With PBEsol, we obtain for Mg₂PtO₄ (#65) a formation energy of -1.90 eV per atom.
With PBEsol, we obtain for NbMnGa (I4mm) a formation energy of -0.15 eV per atom.
Calculations on NbSeS (Pm) with BEEF-vdW (remark: doubtful: it includes the strain energy of another functional's geometry) yield a formation energy of -0.94 eV per atom.
With HSE06, we obtain for ordered Al₀.₄Ga₀.₆As (#44) a formation energy of -0.54 eV per atom.